First-principles data

Task: estimate the SevenNet-l3i5 (machine-learned potential) result for AlGaS3 (space group R-3, No. 148).
Answer: shear modulus (Hill average) 27.48 GPa, Young's modulus (Hill average) 74.84 GPa, elastic constant C11 152.7 GPa, elastic constant C12 77.70 GPa, elastic constant C13 50.01 GPa and elastic constant C33 151.9 GPa